First-principles data

| formula | symmetry | system | functional | remark | DOS near EF (about ±0.2 eV) [states/eV per atom] |
|---|---|---|---|---|---|
| rhombohedral WNb2TaC4 | R3m, No. 160 | - | HSE06 | - | 0.287 |
| hexagonal PbInSb | P63mc, No. 186 | +3% biaxial strain in the (0001) plane | HSE06 | doubtful | 0.287 |